Computed values

According to DFT-PBE, Fe6Au13Al7 (R-3) has a magnetization M of 0.00 Bohr magnetons per atom.
According to DFT-PBE, Nb2RhCoAl4 (R-3m) (at 12 GPa) has a magnetization M of 0.56 Bohr magnetons per atom.
According to DFT-r2SCAN, Mn2Ni4PbGa (R-3m) has a magnetization M of 1.11 Bohr magnetons per atom.
According to DFT-r2SCAN, Ag1 Cu1 Ni2 O4 (P63/mmc, No. 194) has a magnetization M of 0.25 Bohr magnetons per atom.
At the DFT-r2SCAN level, VNb2TaSe8 (Cmmm) shows a magnetization M of 0.25 Bohr magnetons per atom.
According to DFT-PBE, Sb2TaReO8 (I-4) (remark: doubtful) has a magnetization M of 0.06 Bohr magnetons per atom.
According to LAK, Cs2CoSiO4 (Cmc21) (spins ferromagnetic) has a magnetization M of 0.38 Bohr magnetons per atom.
At the r²SCAN+rVV10 level, Co3 Fe4 Pt1 (Im-3m, No. 229) shows a magnetization M of 2.30 Bohr magnetons per atom.
According to DFT-r2SCAN, a free-standing 2D crystal of As1 Cr1 Se4 has a magnetization M of 0.38 Bohr magnetons per atom.
According to AM05, Heusler Ni2MnGe has a magnetization M of 0.98 Bohr magnetons per atom.
According to DFT (LDA), Co1 Ge1 Mg1 O4 (Imma, No. 74) (+1% equibiaxial strain in (010), other strain components zero) has a magnetization M of 0.00 Bohr magnetons per atom.
Experimentally, Co0.5Ni0.5 (alloy, Fm-3m) has a saturation moment per atom of 1.14 μB. According to revTPSS, CoNi (R-3m) has a magnetization M of 1.14 Bohr magnetons per atom.
According to r²SCAN+rVV10, Co4FePt3 (I4/mmm) (+1% biaxial strain in the (001) plane) has a magnetization M of 1.53 Bohr magnetons per atom.
At the r²SCAN+rVV10 level, Mn1 Pb1 Se2 (I41/amd, No. 141) shows a magnetization M of 0.00 Bohr magnetons per atom.
According to DFT-PBE, Al1 Co2 Ir1 (P4/mmm, No. 123) (remark: doubtful) has a magnetization M of 0.14 Bohr magnetons per atom.
At the PBE+U level, Cs2 F9 Rb1 V2 (P63/mmc, No. 194) shows a magnetization M of 0.29 Bohr magnetons per atom.
According to DFT-PBEsol, Hf1 V1 (P-6m2, No. 187) (at 5 GPa) has a magnetization M of 0.51 Bohr magnetons per atom.
At the DFT-HSE06 level, Co1 Cu1 H4 O4 (P-1, No. 2) ([100] axis strained uniaxially by +1.6%) shows a magnetization M of 0.40 Bohr magnetons per atom.
According to DFT-PBEsol, FeMnCdPb (P4mm) (at 4.5 GPa) has a magnetization M of 1.44 Bohr magnetons per atom.
According to DFT-HSE06, Ba2MnMoO6 (Fm-3m) (+3% biaxial strain in the (001) plane) has a magnetization M of 0.50 Bohr magnetons per atom.
According to DFT-HSE06, Ni4 O8 Si1 Ti1 (F-43m, No. 216) ([001] axis strained uniaxially by +1.6%) has a magnetization M of 0.57 Bohr magnetons per atom.
At the DFT (LDA) level, B2 Fe1 Ni1 (Amm2, No. 38) (+1% equibiaxial strain in (001), other strain components zero) shows a magnetization M of 0.27 Bohr magnetons per atom.
According to DFT-PBEsol, LiFeP2O7 (P21) (+1.5% biaxial strain in the (001) plane) has a magnetization M of 0.45 Bohr magnetons per atom.
At the AM05 level, Fe8CoNi3 (P-3m1) shows a magnetization M of 1.79 Bohr magnetons per atom.